Computed values

Within r2SCAN+rVV10, Y5PdSb2 (space group Pnma) is found to have an electronic density of states N(E_F) with SO coupling of 0.55 per eV per atom.
Br2La4PSi (space group P2/m) was studied in r2SCAN+rVV10, where its V/N equals 29.3 Å^3/atom.